Compound & Space group & Method & Result \\
\hline
V3O4F2 & Pmn21 & r2SCAN+U & average Bader volume per V atom 7.6 Å3; average Bader volume per O atom 12.3 Å3; average Bader volume per F atom 11.5 Å3 \\
Gd2Si2O7 & P41212 & r2SCAN & average Bader volume per Gd atom 14.2 Å3; average Bader volume per Si atom 2.9 Å3; average Bader volume per O atom 14.9 Å3 \\
strontium copper silicide SrCuSi2 & P21/m & r2SCAN & average Bader volume per Sr atom 17.7 Å3; average Bader volume per Cu atom 15.9 Å3; average Bader volume per Si atom 21.7 Å3 \\
Ni-Ir-Pt compound Ni3Ir2Pt2 & C2/m & r2SCAN & average Bader volume per Ni atom 10.2 Å3; average Bader volume per Ir atom 14.9 Å3; average Bader volume per Pt atom 15.9 Å3 \\
Ca-Mg-Sn compound CaMgSn & P4/nmm & r2SCAN & average Bader volume per Ca atom 16.6 Å3; average Bader volume per Mg atom 8.0 Å3; average Bader volume per Sn atom 57.9 Å3 \\
Sr6Ge2NF & Fm-3m & r2SCAN+rVV10 & average Bader volume per Sr atom 20.8 Å3; average Bader volume per Ge atom 53.4 Å3; average Bader volume per N atom 17.9 Å3; average Bader volume per F atom 14.1 Å3 \\
BaSr2Y2Cu2PtO10 & Cm & r2SCAN+U & average Bader volume per Ba atom 22.6 Å3; average Bader volume per Sr atom 16.8 Å3; average Bader volume per Y atom 12.2 Å3; average Bader volume per Cu atom 10.3 Å3; average Bader volume per Pt atom 11.8 Å3; average Bader volume per O atom 13.5 Å3 \\
Ba-Pd-Al compound Ba3Pd7Al2 & R-3m & r2SCAN & average Bader volume per Ba atom 24.2 Å3; average Bader volume per Pd atom 22.9 Å3; average Bader volume per Al atom 7.6 Å3 \\
iron silicide Fe3Si & Fm-3m & r2SCAN & average Bader volume per Fe atom 10.6 Å3; average Bader volume per Si atom 12.5 Å3 \\
Ca-Bi compound Ca3Bi2 & P-3m1 & r2SCAN+rVV10 & average Bader volume per Ca atom 16.9 Å3; average Bader volume per Bi atom 62.1 Å3 \\
calcium nickel arsenide Ca3Ni4As4 & Pmmm & r2SCAN & average Bader volume per Ca atom 13.0 Å3; average Bader volume per Ni atom 15.9 Å3; average Bader volume per As atom 22.9 Å3 \\
Y6CSe2S3 & C2/m & r2SCAN & average Bader volume per Y atom 15.4 Å3; average Bader volume per C atom 22.0 Å3; average Bader volume per Se atom 30.2 Å3; average Bader volume per S atom 27.9 Å3 \\
Y-Mg-Pt compound Y4Mg3Pt & P4/mmm & r2SCAN & average Bader volume per Y atom 21.1 Å3; average Bader volume per Mg atom 28.7 Å3; average Bader volume per Pt atom 35.2 Å3 \\
manganese vanadium sulfide MnV4S8 & F-43m & r2SCAN & average Bader volume per Mn atom 13.2 Å3; average Bader volume per V atom 9.3 Å3; average Bader volume per S atom 23.4 Å3 \\
lanthanum osmium silicide LaOsSi3 & I4mm & r2SCAN & average Bader volume per La atom 20.2 Å3; average Bader volume per Os atom 24.2 Å3; average Bader volume per Si atom 15.8 Å3 \\
CrRh5Cu2 & I4/mmm & r2SCAN & average Bader volume per Cr atom 9.3 Å3; average Bader volume per Rh atom 14.8 Å3; average Bader volume per Cu atom 10.9 Å3 \\
Mg-Zr compound Mg2Zr7 & P-31m & r2SCAN & average Bader volume per Mg atom 8.9 Å3; average Bader volume per Zr atom 27.6 Å3 \\
C20H40Ag2N2O6S8 & P-1 & r2SCAN+rVV10 & average Bader volume per Ag atom 22.2 Å3; average Bader volume per C atom 8.6 Å3; average Bader volume per O atom 15.8 Å3; average Bader volume per N atom 5.9 Å3; average Bader volume per H atom 5.9 Å3; average Bader volume per S atom 22.7 Å3 \\
Ta-Nb-Ir compound Ta2NbIr & P42/mmc & r2SCAN & average Bader volume per Ta atom 15.1 Å3; average Bader volume per Nb atom 14.4 Å3; average Bader volume per Ir atom 23.4 Å3 \\
lithium praseodymium germanide LiPr4Ge4 & Pnma & r2SCAN & average Bader volume per Li atom 4.2 Å3; average Bader volume per Pr atom 23.7 Å3; average Bader volume per Ge atom 33.3 Å3 \\
bismuth platinum telluride BiPt2Te3 & P-3m1 & r2SCAN+rVV10 & average Bader volume per Bi atom 26.2 Å3; average Bader volume per Pt atom 21.9 Å3; average Bader volume per Te atom 27.4 Å3 \\
Sc-In-Sn compound Sc4In3Sn & Pmma & r2SCAN & average Bader volume per Sc atom 14.1 Å3; average Bader volume per In atom 30.1 Å3; average Bader volume per Sn atom 32.3 Å3 \\
Sr4Fe4O11 & Cmmm & r2SCAN+U & average Bader volume per Sr atom 15.4 Å3; average Bader volume per Fe atom 7.8 Å3; average Bader volume per O atom 12.6 Å3 \\
sodium calcium gallium chloride NaCa2GaCl6 & R3 & r2SCAN+rVV10 & average Bader volume per Na atom 9.6 Å3; average Bader volume per Ca atom 13.1 Å3; average Bader volume per Ga atom 24.7 Å3; average Bader volume per Cl atom 34.5 Å3 \\
Ni-Cu-Au compound NiCu2Au & P4/mmm & r2SCAN & average Bader volume per Ni atom 11.5 Å3; average Bader volume per Cu atom 10.9 Å3; average Bader volume per Au atom 17.4 Å3 \\
Hf-Zr-Mo-Pd compound HfZrMoPd & F-43m & r2SCAN & average Bader volume per Hf atom 14.7 Å3; average Bader volume per Zr atom 14.1 Å3; average Bader volume per Mo atom 22.2 Å3; average Bader volume per Pd atom 21.4 Å3 \\
Nb-W compound Nb3W5 & Im-3m & r2SCAN & average Bader volume per Nb atom 13.9 Å3; average Bader volume per W atom 18.1 Å3 \\
Y-Cu-Ag-Al compound Y2Cu3AgAl4 & P-4m2 & r2SCAN & average Bader volume per Y atom 16.3 Å3; average Bader volume per Cu atom 24.2 Å3; average Bader volume per Ag atom 25.4 Å3; average Bader volume per Al atom 11.6 Å3 \\
C15H17NO5S2 & P21 & r2SCAN+rVV10 & average Bader volume per C atom 9.4 Å3; average Bader volume per H atom 5.5 Å3; average Bader volume per O atom 16.6 Å3; average Bader volume per N atom 13.5 Å3; average Bader volume per S atom 22.1 Å3 \\
C6H7ClN2O2 & P-1 & r2SCAN+rVV10 & average Bader volume per C atom 8.8 Å3; average Bader volume per H atom 4.1 Å3; average Bader volume per O atom 18.5 Å3; average Bader volume per N atom 14.1 Å3; average Bader volume per Cl atom 33.7 Å3 \\
CsFePO4·6H2O & P1 & r2SCAN+U & average Bader volume per Cs atom 39.5 Å3; average Bader volume per Fe atom 9.8 Å3; average Bader volume per H atom 1.6 Å3; average Bader volume per P atom 2.9 Å3; average Bader volume per O atom 17.4 Å3 \\
Sc6GeS3 & P21/m & r2SCAN & average Bader volume per Sc atom 14.8 Å3; average Bader volume per Ge atom 30.9 Å3; average Bader volume per S atom 26.2 Å3 \\